r²SCAN ΔSCF on r²SCAN+rVV10 geometries run on p(2×1)-O/Mo(110) (0.5 ML, threefold hollow), surface Mo atom (bonded to H, O and 10 Mo; 1.1 Å below the adsorbate-free surface's top heavy atom) beside reacted HCl (split into Cl (on Mo) and H (on Mo)), adsorbate coverage of 0.89 per nm² (remark: other products may be lower) finished: Mo 3d5/2 core-level binding energy (CLBE, Fermi-level reference, aligned to one measured peak) = 228.12 eV, Mo 3d5/2 core-level shift with respect to the substrate line = 0.23 eV, initial-state Mo 3d5/2 chemical shift referenced to the substrate signal = 0.30 eV, relaxation contribution to the Mo 3d5/2 chemical shift with respect to the substrate peak = -0.07 eV